Calculated properties

compound	method	result
CO2* on Ir(211)	rev-vdW-DF2	shortest C–Ir bond length between adsorbate and surface 2.05 Å; shortest O–Ir bond length between adsorbate and surface 2.04 Å; longest O-C bond length in the adsorbate 1.31 Å
cyclo[C(CH2CH3)CH2CH2CH2CH2]* on Al/Ir-terminated IrAl(110)	rev-vdW-DF2	shortest C–Ir bond length between adsorbate and surface 2.23 Å; length of the longest C-C bond within the adsorbed species 1.55 Å